Computed values

an ordered Zr0.5Ti0.5O2(001) slab in I4_1/a (thickness t = 10.4 Å) was studied in SevenNet-l3i5 (machine-learned potential), where its γ_surf equals 0.74 J/m². Within PET-OMAD-S (machine-learned potential), the (001) surface of rock-salt TiN in Fm-3m (6.3 Å film) is found to have a γ_surf of 1.36 J/m². a β-InGaO3(100) slab (thickness t = 6.4 Å) was studied in PET-OMAD-S (machine-learned potential), where its γ_surf equals 0.46 J/m². Within DFT (PBE), a hcp ruthenium(11-20) slab (thickness t = 8.2 Å) is found to have a γ_surf of 3.38 J/m². Within DFT (PBE), the (11-20) surface of In2PAs in P3m1 (4.2 Å film) (remark: doubtful: it includes the strain energy of another functional's geometry) is found to have a γ_surf of 0.40 J/m². an intermetallic TiMo(100) slab in Cmmm (thickness t = 4.8 Å) was studied in DFT (PBE), where its γ_surf equals 2.42 J/m². a Cs2ZrPAs(010) slab in Immm (thickness t = 10.7 Å) was studied in DFT (PBE), where its γ_surf equals 0.23 J/m². a Hf3ZrCN(010) slab in Amm2 (thickness t = 15.1 Å) was studied in PET-OMat-S (machine-learned potential), where its γ_surf equals 1.72 J/m². Within DFT (PBEsol), the (010) face of sodium lithium yttrium selenide (NaLiY2Se4) in C2/m (thickness t = 6.1 Å) is found to have a γ_surf of 0.90 J/m². The (001) face of chromium selenide (Cr3Se4) in C2/m (thickness t = 16.8 Å) was studied in DFT (LDA) (remark: doubtful: it includes the strain energy of another functional's geometry), where its γ_surf equals 1.43 J/m². The (010) face of niobium vanadium carbide (NbVC) in P2_1/m (thickness t = 6.0 Å) was studied in optB88-vdW (remark: doubtful: it includes the strain energy of another functional's geometry), where its γ_surf equals 3.24 J/m². a chalcopyrite-type CuPN2(110) slab (thickness t = 9.3 Å) was studied in DFT (r2SCAN), where its γ_surf equals 1.64 J/m².